- non-crystalline SiO₂ with 4.1 surface OH groups per square nanometer, reaction O-H* + Hf(NMe2)4 → O-Hf(NMe2)3* + HNMe2 (Hf(NMe2)4 = tetrakis(dimethylamido)hafnium) at a full inhibitor layer of CF3COOH (bound by CF3COOH + OH* → C2O2F3* + H2O; 3.4 per nm²), 1.45 nm² cell, gas at 10 Pa: transition-state theory on ωB97M-V//r2SCAN+rVV10 (remark: not checked against measurements; from a constrained structure, not a true saddle; one patch of a glass that a learned potential made; the slab has a lower form; with estimated vibrations) log10 of the first-order rate constant for reaction of the adsorbed species, in s⁻¹, at 250 °C 7.3
- Cu(111) (clean surface), reaction Hf(NEtMe)4 → C12H31HfN4* + H* (by C-H scission; Hf(NEtMe)4 = tetrakis(ethylmethylamido)hafnium) at a full inhibitor layer of acetylacetone (enol) (bound by Hacac → C5H7O2* + ½ H2; 2.7 per nm²), less one molecule per cell,, 1.48 nm² cell, gas at 10 Pa: transition-state theory on optB88-vdW//r2SCAN+rVV10 (remark: not checked against measurements; from a constrained structure, not a true saddle; the inhibitors move aside, over an unknown barrier; with estimated vibrations) log10 of the first-order rate constant for reaction of the adsorbed species, in s⁻¹, at 250 °C 2.8
- non-crystalline HfO₂ with 6.7 surface OH groups per square nanometer, reaction SiMe2(NMe2)2 → SiMe2(NMe2)* + NMe2* (SiMe2(NMe2)2 = bis(dimethylamino)dimethylsilane), 1.19 nm² cell, gas at 10 Pa: transition-state theory on rev-vdW-DF2//r2SCAN+rVV10 (remark: this method missed its lab check on sticking probabilities; one patch of a glass that a learned potential made; with estimated vibrations) log10 of the first-order rate constant for reaction of the adsorbed species, in s⁻¹, at 250 °C -1.5
- amorphous Si₃N₄ with surface densities of 4.3 NH₂ and 4.3 NH per nm², reaction [C2H3O2]* + TiCl4 → Cl* + [C2H3O2]TiCl3 at a full inhibitor layer of acetic acid (bound by AcOH + NH2* → C2H3O2* + NH3; 4.3 per nm²), less one molecule per cell,, 1.16 nm² cell, gas at 10 Pa: transition-state theory on optB88-vdW//r2SCAN+rVV10 (remark: not checked against measurements; its edge-sharing tetrahedra may be unusually reactive; one patch of a glass that a learned potential made; the slab has a lower form; with estimated vibrations) log10 of the first-order rate constant for reaction of the adsorbed species, in s⁻¹, at 250 °C -7.5